Computed values

With HSE06, we obtain for Al4 Y1 Zn1 [P3̄m1] (remark: doubtful: it includes the strain energy of another functional's geometry) an E_form of -0.19 eV per atom.
With HSE06, we obtain for Cu1 In1 Se3 Zr1 [P2₁/m] an E_form of -0.97 eV per atom.
Calculations on C1 Ti1 V2 [Cmcm] with AM05 (remark: doubtful: it includes the strain energy of another functional's geometry) yield an E_form of -0.42 eV per atom.
With GGA-PBEsol, we obtain for Br5 Ca1 Cl1 Mg1 Tl2 [P1] an E_form of -1.53 eV per atom.
Calculations on La3RhAl3Ge2 [P-62m] with PET-MAD-S 1.6 (machine-learned potential) yield an E_form of -0.87 eV per atom.
Calculations on Ag1 Rb1 S4 Y2 [P6̄m2] with HSE06 yield an E_form of -1.78 eV per atom.
Calculations on ScZn3InO6 [R3m] with GGA-PBEsol yield an E_form of -1.90 eV per atom.
With r²SCAN, we obtain for Co1 Cs2 Pd2 S4 [Fmmm] an E_form of -0.89 eV per atom.
Calculations on Ba2SrRuSe6 [R-3] with MACE-MPA-0 (machine-learned potential) yield an E_form of -1.11 eV per atom.
With r2SCAN+rVV10, we obtain for BeCd2O3 [Imm2] an E_form of -1.68 eV per atom.
Calculations on C2 Co4 La1 Ni2 Sc1 [I4/mmm] with RPA@r2SCAN yield an E_form of -0.02 eV per atom.
Calculations on Au2ZnGa2 [P-3m1] with GGA-PBEsol yield an E_form of -0.19 eV per atom.
With r2SCAN+rVV10, we obtain for Mn1 Ta2 Ti3 [R3̄m] an E_form of -0.01 eV per atom.
Calculations on yttrium orthoscandate [P2₁/m] with r²SCAN yield an E_form of -3.78 eV per atom.
With GGA-PBEsol, we obtain for Ir1 Ti4 [I4/m] an E_form of -0.44 eV per atom.
With GGA-PBEsol, we obtain for Cu3 Sb1 Te4 [C2/m] an E_form of 0.03 eV per atom.